r²SCAN molecular dynamics predicts that the recoil ejection of F from the surface of bare TiN(100) modified by 3:1 F-for-N replacement (1.4/nm²) (T = 0 K, cell area A = 0.71 nm², E_recoil = 9.946 eV, outward and ⊥ surface, F bound to 5 substrate Ti atoms, height −2.01 Å relative to the topmost atom, single trajectory) has a sphere-integrated magnetic moment on the F after 5.41 fs of 0.00 μ_B, a sphere-integrated magnetic moment on the F after 11.08 fs of 0.00 μ_B, a sphere-integrated magnetic moment on the F after 16.33 fs of 0.00 μ_B, a sphere-integrated magnetic moment on the F after 23.67 fs of 0.00 μ_B, a sphere-integrated magnetic moment on the F after 32.08 fs of 0.00 μ_B and a sphere-integrated magnetic moment on the F after 39.88 fs of 0.00 μ_B.

r²SCAN molecular dynamics gives the recoil ejection of F from the surface of Si(110) with an on-top H monolayer (one per top Si) plus an additional 0.8 HF per nm² (7.243 eV primary knock-on atom F in the topmost position, 1 F–Si bond to the slab, directed along the normal toward vacuum, 1.25 nm² cell, 0 K, one simulation) a sphere-integrated magnetic moment on the F after 6.53 fs of 0.00 μ_B, a sphere-integrated magnetic moment on the F after 14.21 fs of 0.00 μ_B, a sphere-integrated magnetic moment on the F after 23.13 fs of 0.00 μ_B, a sphere-integrated magnetic moment on the F after 33.63 fs of 0.41 μ_B, a sphere-integrated magnetic moment on the F after 45.63 fs of 0.49 μ_B and a sphere-integrated magnetic moment on the F after 60.63 fs of 0.54 μ_B.

r²SCAN molecular dynamics gives the recoil ejection of F from the surface of F-modified Al(111) (10.9 F nm⁻² added to the bare surface) (8.906 eV primary knock-on atom F in the topmost position, 1 F–Al bond to the slab, directed along the normal toward vacuum, 0.83 nm² cell, 0 K, one simulation) a sphere-integrated magnetic moment on the F after 5.88 fs of 0.00 μ_B, a sphere-integrated magnetic moment on the F after 12.74 fs of 0.00 μ_B, a sphere-integrated magnetic moment on the F after 19.54 fs of 0.00 μ_B, a sphere-integrated magnetic moment on the F after 29.22 fs of 0.43 μ_B, a sphere-integrated magnetic moment on the F after 40.29 fs of 0.50 μ_B and a sphere-integrated magnetic moment on the F after 50.22 fs of 0.53 μ_B.